DFT results

| Crystal | Space group | Case | Method | Remark | Result | experiment |
|---|---|---|---|---|---|---|
| rhombohedral niobium vanadium sulfide (Nb2VS3) | #155 | - | r2SCAN | - | density ρ 6.187 g/cm^3; average nearest-neighbor distance ⟨d_NN⟩ 2.468 Å; lattice constant a 5.644 Å; cell parameter along the c axis 9.719 Å; mean Nb–neighbor distance (6 nearest neighbors) 2.492 Å; mean V–neighbor distance (6 nearest neighbors) 2.465 Å | - |
| trigonal Ta2Nb2CN | #156 | -2% biaxial strain in the (11-20) plane | r2SCAN | - | lattice constant a 3.082 Å; cell parameter along the c axis 9.597 Å; density ρ 11.87 g/cm^3; average nearest-neighbor distance ⟨d_NN⟩ 2.141 Å; distance from carbon to the closest atom in its first coordination shell 2.148 Å; d_max from C to its first coordination shell 2.195 Å | - |
| ZrTeS4 | C2/m | - | r2SCAN+D3(BJ) | - | orientationally averaged effective hole mass (harmonic average) 0.264 m0 | - |
| NbIrCo | P63/mmc | at 12 GPa | LDA | - | average volume per atom 12.9 Å3/atom | - |
| CaAlSiN3 | P21 | - | HSEsol | - | calculated direct gap E_g,dir 4.715 eV; orientationally averaged effective hole mass (harmonic average) 1.668 m0; G_VRH 102.0 GPa; Young's modulus E in the Hill approximation 259.4 GPa; ν_H 0.271; polycrystalline P-wave velocity 9.919 km s⁻¹ | CaAlSiN3 (orthorhombic, Cmc21): band gap = 4.91 eV |
| tetragonal strontium silicide (SrSi2) | #129 | - | OFR2 | - | density of states within about 0.2 eV of the Fermi energy 0.547 states/eV per atom | - |
| monoclinic ordered Al2Se1.5S1.5 | #8 | -1% uniaxial strain along [001] | r2SCAN+D3(BJ) | without LO-TO splitting | highest phonon wavenumber at q = 0 (without LO–TO splitting) 514 cm-1 | - |
| CaAl2Te4 | P4/nbm | +1% biaxial strain in the (001) plane | r2SCAN | - | strain perpendicular to the (001) plane -0.363 % | - |